Calculated properties

crystal	space group	system	method	remark	result
interstitial Co solute atom in hydrogen-containing amorphous silicon nitride (SiN:H, 20% H)	-	charge state q = +3, electron chemical potential at midgap, average over the cells' most stable sites	DD-PBE0 on r²SCAN geometries	not checked against measurements; the glass is a bond-switching model; charge or spin leaves the guest in some cells; an electronic state is unsure	E_sol (ref. free Co atom) 1.37 eV
amorphous SiBCN with 8% H (modelled as Si28B24N54C8H10)	-	one Kr atom, at one cell's lowest site, centred 2.6 Å from the nearest atom of the undisturbed glass, closest contact Kr to H 2.64 Å	r²SCAN on r²SCAN+rVV10 geometries	not checked against measurements; the glass is a bond-switching model	solution energy E_sol (gas-phase reference, negative = bound) 0.32 eV
organosilicate glass (SiCOH) with CH2 as a quarter of its bridges (modelled as Si32C16O48H32)	-	one Ar atom, at one cell's lowest site, centred 2.75 Å from the nearest atom of the undisturbed glass, closest contact Ar to H 2.85 Å	r²SCAN on r²SCAN+rVV10 geometries	not checked against measurements; the glass is a bond-switching model	solution energy E_sol (gas-phase reference, negative = bound) -0.05 eV
Al interstitial in a-AlN	-	charge state q = +1, electron chemical potential at midgap, average over the cells' most stable sites	PBEsol on r²SCAN geometries	not checked against measurements; a learned potential made the glass; an electronic state is unsure	heat of solution relative to bulk Al -0.16 eV; E_sol (ref. free Al atom) -3.96 eV
W	Im-3m	Br trapped at a vacancy, Br next to 14 W, including the vacancy's formation, Br taken from Br2 gas	DFT (r2SCAN)	not checked against measurements	energy of solution ΔE_sol (ZPE not included) 4.97 eV; ZPE-corrected solution energy 4.97 eV
Si₃₀C₁₀O₅₅H₃₀ supercell representing OSG (SiCOH) with 1 terminal methyl per 3 Si	-	one HCl molecule, at the minimum-energy site of one simulation cell, centre 2.85 Å from the closest atom of the guest-free glass, closest contact H···O = 1.98 Å	PBE0-D3(BJ) on r²SCAN+rVV10 geometries	not checked against measurements; the glass is a bond-switching model	solution energy E_sol (gas-phase reference, negative = bound) -0.44 eV
tungsten semicarbide	P3̄1m	aluminum on the carbon site (Al_C), lowest-energy inequivalent site	PBEsol on r²SCAN geometries	not checked against measurements	dissolution energy of Al with bulk Al and diamond as reference states 4.74 eV
tantalum mononitride	P6̄m2	titanium at an interstitial site (Tiᵢ)	RPBE on r²SCAN geometries	not checked against measurements	heat of solution of Ti from bulk titanium 10.23 eV
amorphous hydrogenated silicon carbide (a-SiC:H) containing 42 at.% hydrogen (Si₄₀C₄₄H₆₀ model)	-	one HF molecule, at the minimum-energy site of one simulation cell, centre 2.49 Å from the closest atom of the guest-free glass, closest contact H···H = 1.59 Å	rev-vdW-DF2 on r²SCAN+rVV10 geometries	not checked against measurements; the glass is a bond-switching model	solution energy E_sol (gas-phase reference, negative = bound) -0.40 eV
Y interstitial in a-W₂N	-	atom relaxed after insertion at the largest voids, unweighted mean over sites	PBEsol on r²SCAN geometries	not checked against measurements; a learned potential made the glass; the glass settled further at some sites	heat of solution relative to bulk Y -1.85 eV
fluorosilicate glass (SiOF) with 7% F (modelled as Si36F8O68)	-	one H2O molecule, at one cell's lowest site, centred 2.64 Å from the nearest atom of the undisturbed glass, closest contact H to O 1.91 Å	r²SCAN+rVV10	not checked against measurements; the glass is a bond-switching model	solution energy E_sol (gas-phase reference, negative = bound) -0.54 eV; change in zero-point energy on dissolution 0.10 eV
moly disilicide	I4/mmm	gold at an interstitial site (Auᵢ)	DFT (r2SCAN)	not checked against measurements; may not be converged with the cell's size	heat of solution of Au from bulk gold 5.92 eV
Al₂O₃ with an amorphous structure	-	one Ne atom, at the minimum-energy site of one simulation cell, centre 2.51 Å from the closest atom of the guest-free glass, closest contact Ne···O = 2.57 Å	PBE0-D3(BJ) on r²SCAN+rVV10 geometries	not checked against measurements; a learned potential made the glass	solution energy E_sol (gas-phase reference, negative = bound) 0.39 eV
a-SiO₂ (1 OH : 6 Si) with a single In interstitial	-	charge state q = +1, electron chemical potential at midgap, average over the cells' most stable sites	HSE06 on r²SCAN geometries	not checked against measurements; the glass is a bond-switching model	E_sol (ref. free In atom) -2.38 eV
scandium trialuminide	Pm3̄m	bound S–vacancy pair, with the vacancy on the Sc site,, S with 4 Al and 1 Sc neighbors, incl. vacancy formation, μ_S from H₂S with H₂ released, μ_Sc from pure Sc	RPBE on rescaled r²SCAN geometries	not checked against measurements	energy of solution ΔE_sol (ZPE not included) 2.86 eV; energy of solution corrected for zero-point vibrations using r2SCAN frequencies 2.77 eV
Si₂₇C₁₈O₄₅H₅₄ supercell representing low-k OSG (SiCOH) with 2 terminal methyls per 3 Si	-	one CO2 molecule, at the minimum-energy site of one simulation cell, centre 2.53 Å from the closest atom of the guest-free glass, closest contact O···H = 2.45 Å	r²SCAN+rVV10	not checked against measurements; the glass is a bond-switching model	solution energy E_sol (gas-phase reference, negative = bound) -0.40 eV; change in zero-point energy on dissolution 0.03 eV